DFT results

According to DFT (PBEsol), triclinic Bi2 Ge2 Te5 (P1) (P1 ordering, 61% unlike pairs) has a volume of 31.1 Å³ per atom.